DFT results

## cobalt disilicide [Fm-3m, cubic], CaF2-type, uniaxial tensile stress along [100] superimposed on a fixed hydrostatic pressure of 4 GPa, other stresses relaxed, stress and strain measured from the pressurized state
r²SCAN results
remark: run without spin, though a magnetic state lies lower at the highest stress; past the first instability in r2SCAN
ΔV/V_0 at 30% tensile strain: 10.3 %
ΔV/V_0 at 32.5% tensile strain: 11.7 %
ΔV/V_0 at 35% tensile strain: 13.0 %
ΔV/V_0 at 37.5% tensile strain: 14.4 %
ΔV/V_0 at 40% tensile strain: 15.8 %
ΔV/V_0 at 42.5% tensile strain: 17.2 %

## aluminium antimonide [F-43m, cubic], Sc_Al at the (111) intrinsic stacking fault, 0 charge state, referenced to the corresponding site in the bulk
r²SCAN (VASP) results
remark: not checked against measurements
site energy at 0.5 Å from the fault center toward the cation face (hexagonal stacking): -0.075 eV
E_site (hexagonal stacking, 3.1 Å from the fault midplane toward the anion face): -0.040 eV
site energy at 4.0 Å from the fault center toward the cation face (cubic stacking): -0.042 eV
site energy at 11.2 Å from the fault center toward the cation face (cubic stacking): 0.000 eV

## hydrogen interstitial (H_i) in a-In-Ga-Zn-O with In:Ga:Zn = 1:4:1, realization no. 6 of the 174-atom cell, electron chemical potential at the CBM, atomic reference ½H2
HSE results
remark: a learned potential made the glass; not checked against measurements
formation energy of the energetically most favourable site, charge +1: -0.69 eV
ΔE_f(q = -1) at the lowest-energy site, with q = -1 limited to the hydride: 0.06 eV

## amorphous multicomponent oxide with In, Ga and Zn cations in a mole ratio of 2:1:2, O atom (bonded to 1 Ga and 2 Zn; to 2 Ga and 1 Zn without the defect; 2.90 Å from the defect) at an O vacancy holding one H (charge +1; as H on metal; the missing O was bonded to 1 In and 2 Ga; nearest metals Ga at 2.1 Å, Ga at 2.4 Å, In at 2.7 Å, Zn at 3.2 Å and Zn at 3.2 Å)
r²SCAN results
remark: not checked against measurements; a learned potential made the glass; without the cell's charged background, about 0.2 eV higher per unit of positive charge; with the core hole its sign may differ
initial-state O 1s core-level shift (CLS) from the mean O binding energy in the defect-free film: -0.34 eV
initial-state contribution to the O 1s binding energy shift, referenced to the same atom with no defect present: -0.58 eV

## gas-phase reaction CHCCHCHCCH → CHCCHCCCH + H
ωB97M-V//PBE0-D3(BJ) results
enthalpy of reaction at 298 K: 429.1 kJ mol⁻¹

## magnesium–chlorine neutral-atom pair in isolation, energies in the center-of-mass system, collision at zero impact parameter, lowest state found
scalar-relativistic Hartree-Fock results
remark: not checked against measurements
distance of closest approach r_0 at E = 1000 eV: 0.4003 Å
distance of closest approach r_0 at E = 3000 eV: 0.2419 Å

## low quartz (silicon(IV) oxide), Zr–O complex (Zr_Si–O_i), q = 0, point group C1
RPBE at r²SCAN's lattice results
d(O–O) at the defect: 1.558 Å

## gas-phase reaction Al(iPr-amd)(C2H5)2 → Al(CH3CH(CH3)NC(CH3)NCHCH3)(C2H5)2 + CH3, iPr-amd: N,N'-diisopropylacetamidinate
optB88-vdW//PBE0-D3(BJ) results
remark: not checked against measurements
enthalpy of reaction at 298 K: 295.1 kJ mol⁻¹

## one argon atom on free-standing single-layer hexagonal BN containing a single nitrogen vacancy, the relaxed defect's two sides differ, and one is called the upper
transition-state theory on RPBE-D3(0) on r²SCAN+rVV10 geometries results
remark: not checked against measurements; rough, by a factor of ten or more; no tunnelling
base-10 logarithm of the membrane-crossing rate per opening in s⁻¹ from the gas phase at 1 bar and 25 °C: -146.9
base-10 logarithm of the membrane-crossing rate per opening in s⁻¹ from the gas phase at 1 bar and 400 °C: -61.9

## SiF2(CH3)2 adsorbed on Mo(110)
optB88-vdW//rev-vdW-DF2 results
remark: the same calculation in rev-vdW-DF2 missed its lab check
adsorption energy E_ads (negative = bound): -0.54 eV
formation energy referenced to gas-phase CH4, SiH4, HF and H2: -2.98 eV

## the gas-phase insertion VOCl3 + SiH2 → VO(SiH2Cl)Cl2
CCSD(T)//ωB97X-D3(BJ) results
remark: the same calculation in ωB97M-V missed its lab check on transition metals' reaction enthalpies; a species has a lower, rearranged form
ΔH_rxn at 298 K: -217.1 kJ mol⁻¹

## wurtzite Al0.67Sc0.33N with Zn on 18.8% of the cation sites and compensating vacancies on 6.25% of the N sites, stress-free, one quasi-random Al23Sc16Zn9N45 cell, single domain
r²SCAN results
remark: not checked against measurements
C11: 247 GPa
C12: 132 GPa
C13: 111 GPa
C33: 161 GPa
C44: 82 GPa

## wurtzite AlN(0001) film sandwiched between N-terminated NbN(111) electrodes under short-circuit conditions, 8 cation planes thick, rock-salt NbN strained to fit the film, abrupt single-domain model, at the interface that the polarization points toward
r²SCAN+rVV10 results
remark: not checked against measurements; an electrode reconstructed
areal density of contacts between aluminum in the film and nitrogen in the electrode: 12.0 per nm²
minimum d(Al–N) across the interface (film Al, electrode N): 1.90 Å
interatomic distance averaged over Al(film)···N(electrode) contacts: 1.90 Å

## CH2CHCH on the N/Ti-terminated (100) surface of TiN
rev-vdW-DF2 results
remark: this method missed its lab check
reaction energy of formation from gaseous CH4 and gaseous H2: 3.96 eV

## bare (0001) face of ruthenium, HfI4 adsorbed on a full inhibitor layer of (dimethylamino)trimethylsilane (bound by SiMe3(NMe2) → SiC5H14N* + ½ H2; 1.9 per nm²), less one molecule per cell,, in-plane cell area 1.57 nm², pressure of the gas 10 Pa
transition-state theory on optB88-vdW//r²SCAN+rVV10 results
remark: not checked against measurements; with estimated vibrations
log10 θ_mol,eq (fractional, non-reactive) at 250 °C: 0.0

## bare a-HfO2, reaction MoCl5 → MoCl4* + Cl* at a full inhibitor layer of aniline (bound by aniline → C6H6N* + H*; 1.7 per nm²), less one molecule per cell,, 1.19 nm² periodic slab model
r²SCAN+rVV10 results
remark: one patch of a glass that a learned potential made; the reference layer relaxed to a lower form
Mo–O distance between the reacting atoms in the transition state: 2.85 Å
Cl–Hf distance between the reacting atoms in the transition state: 2.55 Å
Mo–Cl distance between the reacting atoms in the transition state: 2.51 Å
O–Hf distance between the reacting atoms in the transition state: 2.07 Å